First-principles data

Q: What does DFT-HSE06 give for BaCaMgP2 in Cmc21?
A: The volume per atom is 26 Å3/atom.

Task: estimate the DFT-r2SCAN result for BaRuB in P4/nmm.
Answer: theoretical band gap Eg 0.0 eV

Q: What does the Boltzmann equation for a metal (r2SCAN, scaled by Ziman's formula, with PBEsol's spin-orbit correction) give for Zr3SbN in Cmcm?
A: The Ziman resistivity ρe-ph at T = 77 K (r²SCAN plus SOC correction, if any) is 8.59 μΩ cm.

Q: What does vdW-DF-cx give for TaBSe in R-3m?
A: The interlayer slip barrier per unit area is 3.39 meV/Å² and the interlayer sliding barrier (at the harder gap if there are two) is 3.39 meV/Å².

Q: What does r2SCAN+U give for Ag2ZnMnO4 in P2/m?
A: The volume per atom is 12 Å3/atom.

Task: estimate the DFT-HSE06 result for HgThV2O8 in I-4m2.
Answer: theoretical band gap Eg 4.1 eV

Task: estimate the r2SCAN+rVV10, without spin-orbit coupling, at 300 K result for CdIn4P4S in R3m.
Answer: conduction-band density of states effective mass 0.09 m0 and DOS effective mass md* for holes 1.49 m0

Task: estimate the phonons alone in PBEsol, at 300 K result for Hf6C in R-3.
Answer: 300 K mean free path of conduction electrons 3.5 nm

Task: estimate the Boltzmann equation in r2SCAN+rVV10, with Bi's mass set to 121.8 result for BiGa2S4 in P4/nnc (temperature: 300, grain: 20, mass of: Bi, mass: 121.8).
Answer: average lattice thermal conductivity at 300 K for a grain size of 20 nm (BTE, r2SCAN, atomic mass of one element modified) 1.68 W/m-K

Q: What does G0W0 from r2SCAN give for Ca4S3 in I-43d (start: r²SCAN)?
A: The G0W0 quasiparticle weight at the Fermi level (r2SCAN starting point) is 0.631, the reduction in band dispersion at EF by G₀W₀ corrections to r²SCAN is 1 % and the occupied bandwidth from G₀W₀ on top of r²SCAN is 0.68 eV.

Task: estimate the Boltzmann equation in the hybrid HSE06, with Ca's mass set to 160 result for CA2 in C2/c (temperature: 300, mass of: Ca, mass: 160.0).
Answer: orientationally averaged κph at T = 300 K from the BTE with HSE06 force constants and an artificial mass for one element 6.91 W/m-K, largest principal value of the HSE06 BTE lattice thermal conductivity tensor at 300 K after mass substitution on one element 9.02 W/m-K, lattice thermal conductivity along the least conductive direction at 300 K (BTE, HSE06, atomic mass of one element changed) 5.83 W/m-K, κL,max/κL,min at 300 K (HSE06 phonon BTE, mass of one element altered) 1.55, HSE06-BTE mean phonon thermal conductivity κph at 300 K with no isotope disorder and the mass of one element substituted 6.98 W/m-K and mean relative phonon linewidth at 300 K (BTE, HSE06, one element's mass changed) 1.21 %

Task: estimate the r2SCAN+rVV10 result for the (001) surface plane of AgIn2AsTe2 in I-4m2 (remark: may be polar).
Answer: surface energy per unit area 0.9 J m⁻²